Calculated properties

Formula & Symmetry & System & Theory & Result & observed \\
\hline
Na$_3$LiCd$_2$Bi$_2$O & Immm, #71 & start: HSE06 & G0W0@HSE06 with spin-orbit coupling & margin of the class by G0W0 0.31 eV; inversion energy by G0W0 (negative if inverted) -0.31 eV; lasting inversion energy by G0W0 -0.31 eV & - \\
Cu$_2$BeGeSe$_4$ (101) & I$\bar{4}$, #82 & - & r2SCAN+rVV10 & surface energy 0.63 J/m² & - \\
LaTiVO6 & Pna21 & - & r2SCAN meta-GGA & volume 12.1 Å³ per atom & - \\
Cu$_2$Pd$_3$Te$_4$ & R$\bar{3}$m, #166 & - & PET-MAD, harmonic, on a structure that the potential relaxed and DFT didn't & lowest optical phonon at Γ (negative if imaginary) by a learned potential 30 cm⁻¹; highest phonon at Γ without the LO shift by a learned potential 202 cm⁻¹; lowest phonon among the waves that double the cell (negative if imaginary) by a learned potential 13 cm⁻¹; most imaginary phonon (negative, or 0 if there is none) by a learned potential 0 cm⁻¹; top of the phonon spectrum by a learned potential 203 cm⁻¹; mean phonon frequency by a learned potential 104 cm⁻¹ & - \\
Mn$_2$HfTe$_4$ & P2/m, #10 & - & r2SCAN+rVV10 & largest atomic moment 4.35 μB; magnetisation 0.00 T; lead of parallel spins over the best other order -122 meV per magnetic atom & - \\
SrZr2VN5 & P21 & - & r2SCAN meta-GGA & density 5.60 g/cm³; energy above competing phases 45 meV/atom; cohesive energy 6.14 eV/atom & - \\
SrCu2F6 & Pbcn & - & r2SCAN meta-GGA & density 4.55 g/cm³; energy above competing phases 21 meV/atom; cohesive energy 4.28 eV/atom & - \\
alpha-MnMoO4 & C2/m & - & r2SCAN meta-GGA & density 4.21 g/cm³; energy above competing phases 23 meV/atom; cohesive energy 5.51 eV/atom & density 4.05 g/cm³ \\